DFT results

Q: What does vdW-DF-cx+U give for YGdV2O6 in P4/mmm (fixed LaGdV2O6 cell)?
A: The electronic density of states near the Fermi level (within about 0.2 eV) is 0.670 states/eV per atom and the largest local magnetic moment (spin contribution) is 6.918 μ_B.

Q: What does GGA-PBE give for NiSbSe4 in P2/m (+2.25% biaxial strain in the (001) plane)?
A: The electronic density of states near the Fermi level (within about 0.2 eV) is 0.476 states/eV per atom.

Q: What does LAK give for Al2NAs in P-4m2?
A: The electronic density of states near the Fermi level (within about 0.2 eV) is 0.094 states/eV per atom.

Task: estimate the rSCAN result for rock-salt TiN in Fm-3m.
Answer: electronic density of states near the Fermi level (within about 0.2 eV) 0.408 states/eV per atom and Fermi-surface average of vF 7.278 10⁵ m/s

Task: estimate the r²SCAN result for Li3In2Bi2 in C2/m.
Answer: electronic density of states near the Fermi level (within about 0.2 eV) 0.271 states/eV per atom

Task: estimate the WC result for Hf3ZrN4 in Cmmm.
Answer: electronic density of states near the Fermi level (within about 0.2 eV) 0.315 states/eV per atom

Task: estimate the revPBE result for WReO6 in P4/mmm (on the lattice of WMoO6).
Answer: electronic density of states near the Fermi level (within about 0.2 eV) 0.172 states/eV per atom

Task: estimate the GGA-PBE result for L12 TaIr3 in Pm-3m.
Answer: electronic density of states near the Fermi level (within about 0.2 eV) 0.373 states/eV per atom, Fermi-surface average of vF 5.905 10⁵ m/s, G_VRH 207.9 GPa, modulus of elasticity (Hill average) 514.6 GPa, elastic stiffness constant C11 533.5 GPa and elastic stiffness constant C12 223.5 GPa

Q: What does GGA-PBE give for Co2PtSi6 in Immm (-2.25% isotropic strain within the (100) plane)?
A: The electronic density of states near the Fermi level (within about 0.2 eV) is 0.278 states/eV per atom.

Task: estimate the GGA-PBEsol result for Te in Pm-3m (-1% strain applied along the [110] axis).
Answer: electronic density of states near the Fermi level (within about 0.2 eV) 0.571 states/eV per atom, Fermi-surface average of vF 15.52 10⁵ m/s, strain-induced change in total energy 0.031 meV atom⁻¹ and uniaxial stress (tension positive) -0.134 GPa

Task: estimate the AM05 result for ZrSiTe in P4/nmm.
Answer: electronic density of states near the Fermi level (within about 0.2 eV) 0.252 states/eV per atom

Q: What does GGA-PBEsol give for IrCo5 in C2/m (+1.5% strain applied along the [100] axis)?
A: The electronic density of states near the Fermi level (within about 0.2 eV) is 1.361 states/eV per atom, the spin polarization ratio near the Fermi energy is -39.69 %, the largest local magnetic moment (spin contribution) is 1.763 μ_B, the strain-induced change in total energy is 2.632 meV atom⁻¹ and the uniaxial stress (tension positive) is 5.310 GPa.

Q: What does r²SCAN give for Cu in Fm-3m?
A: The electronic density of states near the Fermi level (within about 0.2 eV) is 0.284 states/eV per atom, the Fermi-surface average of vF is 11.50 10⁵ m/s, the G_VRH is 56.20 GPa, the modulus of elasticity (Hill average) is 151.2 GPa, the elastic stiffness constant C11 is 199.5 GPa and the elastic stiffness constant C12 is 143.8 GPa.
Experiment gives it a shear modulus of 48.3 GPa (293 K, isotropic aggregate), a Young's modulus of 124 GPa (bulk), a C11 of 168 GPa (fcc, single crystal, 298 K) and a C12 of 123 GPa (fcc, single crystal, 298 K).

Task: estimate the PBE+D3(BJ) result for BiGaPAs in P3m1 (on the lattice of InGaPAs) (remark: doubtful).
Answer: electronic density of states near the Fermi level (within about 0.2 eV) 0.284 states/eV per atom and Fermi-surface average of vF 5.539 10⁵ m/s

Q: What does LDA give for ζ′-Au5Sn?
A: The electronic density of states near the Fermi level (within about 0.2 eV) is 0.266 states/eV per atom.

Q: What does GGA-PBE give for SbIn2Bi3 in P-6m2 (+1.5% isotropic strain within the (10-10) plane) (remark: doubtful: the k-mesh, or the interpolation on it, may be too coarse)?
A: The electronic density of states near the Fermi level (within about 0.2 eV) is 0.608 states/eV per atom.